Computed values

Cu2MnCl6 [P2_1/c]
functional: r2SCAN+U
b-axis hole effective mass: 5.2 m_0
hole band mass in a direction inclined at 7° to [100]: 5.2 m_0
hole eff. mass (7° from ab-plane normal): 7.7 m_0

NiVTe4 [P2/m]
functional: r2SCAN+rVV10
largest on-site spin moment (sphere-integrated): 1.81 Bohr magnetons

CdPuCl6 [C2/m]
functional: r2SCAN+rVV10
fully spin-polarised energy range at the top of the valence band: 0.47 eV
absolute difference between majority- and minority-spin CBM energies: 1.08 eV

Cs2Ni3RhF12 [R-3m]
functional: HSE06
calculated electronic band gap: 0.0 eV

Pd2InGa [P6_3/mmc]
functional: r2SCAN
mean Pd Bader volume: 18.4 Å³
mean In Bader volume: 18.1 Å³
mean Ga Bader volume: 13.7 Å³

Co(SH)S [P2_1/m]
functional: r2SCAN+rVV10
effective mass of electrons: 0.63 m_0

Mg2RhGe [R3m]
functional: r2SCAN
worst-axis resistivity scaling figure of merit ρ0 × λ: 207 ×10⁻¹⁶ Ω m²

Cu(H2PO2)2 [Pbca]
functional: r2SCAN+rVV10
effective mass of electrons along the crystallographic b axis: 9.2 m_0
electron effective mass me* along the a direction: 19 m_0

Hf4Se [I-42d]
functional: r2SCAN
imaginary part of the interband dielectric function at 0.5 eV: 43
imaginary part of the interband dielectric function at 0.75 eV: 37
imaginary part of the interband dielectric function at 1 eV: 41
imaginary part of the interband dielectric function at 1.25 eV: 35
imaginary part of the interband dielectric function at 1.5 eV: 29
imaginary part of the interband dielectric function at 2 eV: 25

Zr2Ni3Sn2 [R3m]
functional: r2SCAN
elastic tensor component C11: 226 GPa
elastic tensor component C12: 115 GPa
elastic tensor component C13: 96.0 GPa
elastic tensor component C33: 208 GPa
elastic tensor component C44: 57.3 GPa
elastic tensor component C14: -15.1 GPa

FeNi2Zn [I4/mmm]
functional: r2SCAN
compression modulus: 182 GPa

Zn2GaAl4 [R-3m]
functional: r2SCAN
minimum Zn–Al interatomic distance: 2.77 angstrom
nearest-neighbour Ga–Ga distance: 2.81 angstrom

V2F7 [C2/c]
functional: r2SCAN+U shifted to the HSE06 gap
lowest photon energy with direct absorption coefficient α_dir ≥ 1 μm⁻¹: 3.04 eV
calculated absorption edge offset above Eg: 0.02 eV
lowest photon energy with direct absorption coefficient α_dir ≥ 10 μm⁻¹: 3.06 eV
589 nm absorption coefficient due to k-conserving transitions: 0.00 per μm
theoretical maximum power conversion efficiency of a 0.5 μm thick solar cell from direct absorption: 2.1 %

KInSiF6 [P312]
functional: r2SCAN shifted to the HSE06 gap
n∞: 1.51
electronic dielectric constant: 2.28
optical constant n at 589 nm: 1.53
Δn(λ → ∞): 0.002
double refraction for 589 nm light: 0.001
V-number: 30

AmTaF7 [P2_1/m]
functional: r2SCAN
effective mass of electrons: 9.90 m_0

NiCu2Au [I4/mmm]
functional: r2SCAN
worst-axis resistivity scaling figure of merit ρ0 × λ: 8.68 ×10⁻¹⁶ Ω m²

IrTa(PO4)3 [P1]
functional: r2SCAN
electron occupation of the 2p subshell per oxygen atom: 5.0
occupied O 2p band center relative to the valence band maximum: -4.65 eV

SrMg10Pd2 [Fmmm]
functional: r2SCAN
intraband plasma frequency: 4.64 eV
Fermi-surface rms average of vF: 6.49 ×10⁵ m/s
ρ·λ: 16.2 ×10⁻¹⁶ Ω m²
minimum plasma energy ħω_p: 4.39 eV
maximum plasma energy ħω_p: 4.91 eV
resistivity scaling figure of merit ρλ for the best axis: 14.6 ×10⁻¹⁶ Ω m²

CuMnVS4 [Imma]
functional: r2SCAN
Mn quadrupolar coupling constant CQ (absolute value): 7.71 MHz
position of the highest-frequency peak in the manganese NQR spectrum: 2.21 MHz
EFG tensor eigenvalue Vzz for V: -4.36 ×10²¹ V/m²
ηQ(V): 0.68
V quadrupolar coupling constant CQ (absolute value): 5.48 MHz
position of the highest-frequency peak in the vanadium NQR spectrum: 1.12 MHz

Ba2P7Br [P21/m]
functional: r2SCAN+rVV10
EFG tensor eigenvalue Vzz for Br: -3.82 ×10²¹ V/m²
ηQ(Br): 0.55
Br quadrupolar coupling constant CQ (absolute value): 28.5 MHz
position of the highest-frequency peak in the bromine NQR spectrum: 14.9 MHz

SrCoP [P4/nmm]
functional: r2SCAN+rVV10
modulus of rigidity: 30.1 GPa
modulus of elasticity: 73.2 GPa
Poisson ratio (ν): 0.22
crystal density: 4.54 g cm⁻³
bulk modulus: 40.0 GPa
universal anisotropy: 2.4

Mg4RhPtGe2 [P-6m2]
functional: r2SCAN
imaginary part of the interband dielectric function at 0.5 eV: 14
imaginary part of the interband dielectric function at 0.75 eV: 21
imaginary part of the interband dielectric function at 1 eV: 19
imaginary part of the interband dielectric function at 1.25 eV: 17
imaginary part of the interband dielectric function at 1.5 eV: 13
imaginary part of the interband dielectric function at 2 eV: 18

Ag5AsSe4Cl2 [Amm2]
functional: r2SCAN+rVV10
electron density-of-states effective mass: 0.23 m_0
effective density of states at the conduction band edge at 300 K: 2.8e+18 cm^-3
energy of the next conduction band above the lowest one: 1.40 eV
effective mass of holes: 1.1 m_0
valence band DOS mass: 2.3 m_0
NV (300 K): 8.7e+19 cm^-3

Y4HfIr5 [P4/mmm]
functional: r2SCAN
⟨q_Bader⟩(Y): 1.69 e
⟨q_Bader⟩(Hf): 1.83 e
⟨q_Bader⟩(Ir): -1.72 e

ZnIn2GaSn2 [Ibam]
functional: r2SCAN
hyperbolic bandwidth: 0.00 eV
mean imaginary part of the interband dielectric function from 800 to 2500 nm: 56

Sr2In3Sn3 [Pmmm]
functional: r2SCAN
L*: 90
a* coordinate in CIELAB color space: 1
b* (CIELAB color): 0.00
CIELAB chroma: 1

AgGaP2S6 [C2]
functional: HSE06
calculated electronic band gap: 2.0 eV

KAcSnS4 [P21/m]
functional: r2SCAN+rVV10
calculated electronic band gap: 2.6 eV

TaNb3N [P2/m]
functional: r2SCAN
elastic tensor component C11: 388 GPa
elastic tensor component C12: 132 GPa
elastic tensor component C13: 166 GPa
elastic tensor component C22: 330 GPa
elastic tensor component C23: 158 GPa
elastic tensor component C33: 374 GPa

CrPt4CuGa2 [P4/mmm]
functional: r2SCAN
electron occupation of the 4s subshell per gallium atom: 1.2
Ga 4s-band center vs. EF (occupied states): -7.65 eV
electron occupation of the 4p subshell per gallium atom: 2.4
Ga 4p-band center vs. EF (occupied states): -4.63 eV

LaPt2Sb2 [P2_1/m]
functional: r2SCAN
elastic tensor component C44: 37.4 GPa
elastic tensor component C55: 34.8 GPa
elastic tensor component C66: 30.6 GPa
elastic tensor component C15: 7.2 GPa
elastic tensor component C25: -5.9 GPa
elastic tensor component C35: 1.3 GPa

C6H16AuBF4N4 [C2/c]
functional: r2SCAN+rVV10 shifted to the HSE06 gap
index of refraction along a at a wavelength of 589 nm: 1.71
index of refraction for b-polarized light (589 nm): 1.74
refractive index n for 589 nm light polarised normal to (001): 1.88